r²SCAN run on U₂BC (P2₁/m, No. 11) finished: E_form = -0.20 eV atom⁻¹
r2SCAN+U run on TlFeF₆ (P-31c, No. 163) finished: E_form = -2.30 eV atom⁻¹
r2SCAN+U run on Ruddlesden–Popper La₄Co₃O₁₀ (P2₁/c, No. 14) finished: E_form = -2.76 eV atom⁻¹
r²SCAN run on Mn₄Co₄N (P4/mmm, No. 123) finished: E_form = -0.15 eV atom⁻¹
r²SCAN run on LuFe2O4 (R-3m) finished: E_form = -2.35 eV atom⁻¹
r²SCAN run on BaGe₂ (Imma, No. 74) finished: E_form = -0.55 eV atom⁻¹
r²SCAN run on Eu₂CdN₂ (I4/mmm, No. 139) finished: E_form = -0.80 eV atom⁻¹
GGA-PBE run on Na₂Au₃Cd₁₄ (R-3m, No. 166) finished: E_form = -0.13 eV atom⁻¹
HSE06 run on Cs2RbLu3O6 (Cmcm) finished: E_form = -2.68 eV atom⁻¹
r2SCAN+U run on LiMn₂AsO₆ (P1, No. 1) finished: E_form = -1.90 eV atom⁻¹
r²SCAN run on Hf₃Nb₂Ga₄ (P6₃/mcm, No. 193) finished: E_form = -0.52 eV atom⁻¹
r2SCAN+U run on Na₂CoF₆ (P4₂/mnm, No. 136) finished: E_form = -2.40 eV atom⁻¹
HSE06 run on Ba₃SiO₅ (P-43m, No. 215) finished: E_form = -2.91 eV atom⁻¹
HSE06 run on Ba₆Ho₃AlO₁₂ (R-3, No. 148) finished: E_form = -3.04 eV atom⁻¹
r²SCAN run on Ti₂CBi (P6₃/mmc, No. 194) finished: E_form = -0.61 eV atom⁻¹
r2SCAN+rVV10 run on SbPO₄ (P2₁/m, No. 11) finished: E_form = -2.07 eV atom⁻¹